DFT results

Compound  Space group  Theory  Unsigned quadrupole coupling constant (QCC) of Ga [MHz]  Highest-frequency Ga NQR line [MHz]
NiGa$_{2}$Al$_{6}$  Immm, no. 71  DFT (r2SCAN)  0.860  0.492